{"compound": "CuNi2SbO6", "space_group": "P1", "method": "r2SCAN+U", "average copper spin moment with its induced spin polarisation included [μB]": 0.80}
{"compound": "InGa6", "space_group": "P4/nbm", "method": "DFT-r2SCAN", "formation energy [eV/atom]": 0.07}
{"compound": "YIrSn", "space_group": "Pnma", "method": "DFT-r2SCAN", "B_0 [GPa]": 129}
{"compound": "Sc3NiPd2Sn3", "space_group": "P-62m", "method": "DFT-r2SCAN", "formation energy [eV/atom]": -0.82}
{"compound": "La4MgCo", "space_group": "F-43m", "method": "DFT-r2SCAN", "imaginary part of the interband dielectric function at 0.5 eV": 112, "imaginary part of the interband dielectric function at 0.75 eV": 72, "imaginary part of the interband dielectric function at 1 eV": 59, "imaginary part of the interband dielectric function at 1.25 eV": 46, "imaginary part of the interband dielectric function at 1.5 eV": 34, "imaginary part of the interband dielectric function at 2 eV": 24}
{"compound": "ScNi4Pd", "space_group": "F-43m", "method": "DFT-r2SCAN", "smallest nickel–nickel separation d_min [Å]": 2.36, "first-neighbor distance r(Ni–Pd) [Å]": 2.78, "first-neighbor distance r(Sc–Ni) [Å]": 2.79}
{"compound": "Pt2AgSn4", "space_group": "R-3m", "method": "DFT-r2SCAN", "B_0 [GPa]": 92}
{"compound": "C6H18FeHgN4S5Sb2", "space_group": "P-1", "method": "r2SCAN+rVV10", "mean Bader atomic volume of sulfur [Å3]": 30.3}
{"compound": "CuAg4In", "space_group": "P4/mmm", "method": "DFT-r2SCAN", "electron occupation of the 3d subshell per copper atom": 9.8, "mean energy of the filled copper 3d states measured from the Fermi level [eV]": -2.46, "electron occupation of the 4d subshell per silver atom": 9.8, "mean energy of the filled silver 4d states measured from the Fermi level [eV]": -4.95, "electron occupation of the 5s subshell per indium atom": 1.2, "mean energy of the filled indium 5s states measured from the Fermi level [eV]": -5.84}
{"compound": "Fr2Cu2HfSe4", "space_group": "C222", "method": "DFT-HSE06", "calculated band-gap energy [eV]": 2.73}
{"compound": "BaRh2Cu3", "space_group": "Cmcm", "method": "DFT-r2SCAN", "resistivity × MFP, worst axis [×10⁻¹⁶ Ω m²]": 94.1}
{"compound": "Y3Sn4", "space_group": "Cmcm", "method": "DFT-r2SCAN", "stiffness matrix element C44 [GPa]": 37.5, "stiffness matrix element C55 [GPa]": 53.5, "stiffness matrix element C66 [GPa]": 42.9}
{"compound": "Ag5PuBr12", "space_group": "C2/m", "method": "r2SCAN+rVV10", "bandgap calculated with spin–orbit coupling (SOC) [eV]": 0.12}
{"compound": "SrCu2Se2", "space_group": "Pnma", "method": "DFT-r2SCAN", "pressure derivative of the band gap [meV/GPa]": 37.2, "calculated slope of E_g versus the natural logarithm of volume [eV]": -2.48, "calculated hydrostatic deformation potential of the lowest direct gap (dE/d ln V) [eV]": -2.48, "bulk modulus −V(∂P/∂V) [GPa]": 66.8}
{"compound": "Sr2AgSn3", "space_group": "Cm", "method": "DFT-r2SCAN", "bare conduction-electron plasma energy E_p [eV]": 3.02, "minimum unscreened plasma energy over polarizations [eV]": 1.97, "energy of the lowest plasmon mode [eV]": 11.82, "solar absorptance of an opaque sample [%]": 44, "daylight transmittance of a 10 nm film [%]": 21, "hyperbolic window width [eV]": 0.00}
{"compound": "ZrBi2", "space_group": "C2/m", "method": "r2SCAN+rVV10", "electronic DOS at the Fermi energy [per eV per atom]": 0.30}
{"compound": "LuIn3", "space_group": "Pm-3m", "method": "DFT-r2SCAN", "mean Bader atomic volume of lutetium [Å3]": 16.9, "mean Bader atomic volume of indium [Å3]": 26.0}
{"compound": "Zr3PtAl3Ge2", "space_group": "P-62m", "method": "DFT-r2SCAN", "electron occupation of the 4d subshell per zirconium atom": 3.2, "mean energy of the filled zirconium 4d states measured from the Fermi level [eV]": -2.43, "electron occupation of the 5d subshell per platinum atom": 8.9, "mean energy of the filled platinum 5d states measured from the Fermi level [eV]": -4.86, "electron occupation of the 3p subshell per aluminum atom": 2.2, "mean energy of the filled aluminum 3p states measured from the Fermi level [eV]": -4.12}
{"compound": "C21H24O8S2", "space_group": "P1", "method": "r2SCAN+SOC", "spin splitting of the valence band [meV]": 0.00, "spin-splitting energy ΔE (CB) [meV]": 0.00}
{"compound": "YHf2Zr3N6", "space_group": "C2/m", "method": "DFT-r2SCAN", "resistivity × MFP, worst axis [×10⁻¹⁶ Ω m²]": 13.4}
{"compound": "CaFe3Al9", "space_group": "C2/m", "method": "DFT-r2SCAN", "first-neighbor distance r(Fe–Al) [Å]": 2.50, "first-neighbor distance r(Ca–Al) [Å]": 3.08}
{"compound": "Sc3Hf2Al3", "space_group": "Immm", "method": "DFT-r2SCAN", "avg. Im ε_inter for λ from 800 to 2500 nm": 30}
{"compound": "Nb4C2SbS", "space_group": "P-6m2", "system": "121Sb nuclear gamma resonance (NGR) spectrum", "method": "DFT-r2SCAN", "antimony isomer shift referenced to InSb [mm/s]": 0.67, "electric quadrupole interaction parameter eQV_zz for antimony [mm/s]": 7.01, "EFG tensor eigenvalue V_zz for Sb [×10²¹ V/m²]": -16.0, "antimony electric field gradient (EFG) asymmetry parameter": 0.00}
{"compound": "FeRh3Ga2", "space_group": "P-3m1", "method": "DFT-r2SCAN", "plasma energy [eV]": 3.96, "Fermi velocity v_F (rms) [×10⁵ m/s]": 3.78, "ρ_0λ product [×10⁻¹⁶ Ω m²]": 16.9, "lowest Drude plasma frequency [eV]": 3.70, "ω_p,max [eV]": 4.08, "ρλ product along the best axis [×10⁻¹⁶ Ω m²]": 13.5}
{"compound": "CsRbTlF3", "space_group": "P21/m", "method": "DFT-r2SCAN", "formation energy [eV/atom]": -2.48}
{"compound": "Cs2NaAu2", "space_group": "C2/c", "method": "DFT-r2SCAN", "imaginary part of the interband dielectric function at 3 eV": 4.1, "imaginary part of the interband dielectric function at 5 eV": 3.6}
{"compound": "FeInZrS3", "space_group": "Cmcm", "method": "DFT-r2SCAN", "electron occupation of the 3p subshell per sulfur atom": 4.7, "mean energy of the filled sulfur 3p states measured from the Fermi level [eV]": -4.23}
{"compound": "Fe2(SeO3)3", "space_group": "P63/m", "method": "r2SCAN+U", "electron DOS effective mass [mₑ]": 21, "N_c at 300 K [cm^-3]": 2.4e+21, "spacing of the two lowest conduction bands in the spin channel of the CBM [eV]": 0.00, "m_h* [mₑ]": 5.5, "hole density-of-states effective mass [mₑ]": 12, "300 K effective density of valence-band states N_V [cm^-3]": 1.1e+21}
{"compound": "Na2LiZnCl5", "space_group": "Cmc2_1", "method": "DFT-r2SCAN", "electron DOS effective mass [mₑ]": 0.49, "N_c at 300 K [cm^-3]": 8.6e+18, "gap to the next-higher conduction band [eV]": 0.78, "m_h* [mₑ]": 3.0, "hole density-of-states effective mass [mₑ]": 8.2, "300 K effective density of valence-band states N_V [cm^-3]": 5.9e+20}
{"compound": "Rb4NaMg3F12", "space_group": "Im-3m", "method": "DFT-r2SCAN", "imaginary part of the interband dielectric function at 3 eV": 0.00, "imaginary part of the interband dielectric function at 5 eV": 0.00}
{"compound": "MgRh2Sn2", "space_group": "P4/mbm", "method": "DFT-r2SCAN", "plasma energy [eV]": 3.49, "Fermi velocity v_F (rms) [×10⁵ m/s]": 5.92, "ρ_0λ product [×10⁻¹⁶ Ω m²]": 25.6, "lowest Drude plasma frequency [eV]": 3.18, "ω_p,max [eV]": 4.03, "ρλ product along the best axis [×10⁻¹⁶ Ω m²]": 19.0}
{"compound": "TlMgSbS3", "space_group": "P21/m", "method": "r2SCAN+rVV10 shifted to the HSE06 gap", "refractive index at 589 nm at 17° to the c axis": 2.73, "principal refractive index at 589 nm (15° from a)": 3.32, "n_b(589 nm)": 3.38}